[the study of a defect (r2SCAN, against HSE06's band edges)] CaHf₂SiO₇ (space group Cmcm, #63), Oᵢ center: defect formation energy at mid-gap under the most favorable growth conditions = 2.73 eV, interstitial formation energy at mid-gap (elemental reference) = 1.63 eV
[HSE06] DyIn3O6 (space group I212121) (remark: 4f levels left out): calculated E_g (direct) = 3.16 eV, calculated band gap in the presence of spin-orbit coupling = 3.14 eV
[HSE06] Ga2Te3 (space group I-4): calculated energy gap = 0.51 eV; vs lab value: Ga2Te3 (defect zincblende, F-43m): band gap 1.35 eV
[r2SCAN] MgZr₃C₂N₂ (space group P-4m2, #115): volume per atom = 12.3 Å³ per atom
[r2SCAN+rVV10] NaHgZn₂InTe₅ (space group P2₁2₁2₁, #19): formation enthalpy = -0.51 eV per atom
[r2SCAN] Co₂TaGe(112) slab (space group I4/mmm, #139): specific surface energy = 1.74 J m⁻²
[r2SCAN] Rh₅Al₃ (space group Cmmm, #65): volume per atom = 13.5 Å³ per atom
[r2SCAN] YCu₁₆Zn₇AlSi₇Te₃₂(111) slab (space group Cm, #8): specific surface energy = 0.39 J m⁻²